DFT results

We ran Slack's formula on r²SCAN+rVV10's elastic constants on SbS in C2/c and found that its phonon thermal conductivity at T = 300 K (Slack model) is 0.2 W m⁻¹ K⁻¹. We ran Slack's formula on r²SCAN's elastic constants on KCa$_2$La$_2$Fe$_2$TiSbO$_{12}$ in P$\bar{1}$ and found that its phonon thermal conductivity at T = 300 K (Slack model) is 3.4 W m⁻¹ K⁻¹. When CsNb$_3$O$_6$ in R$\bar{3}$ is calculated with Slack's formula on r²SCAN+rVV10's elastic constants, the phonon thermal conductivity at T = 300 K (Slack model) is 1.5 W m⁻¹ K⁻¹. We ran Slack's formula on r²SCAN's elastic constants on Cu$_{16}$ZnGa$_{15}$Se$_{16}$S$_{15}$I in P1 and found that its phonon thermal conductivity at T = 300 K (Slack model) is 1.0 W m⁻¹ K⁻¹.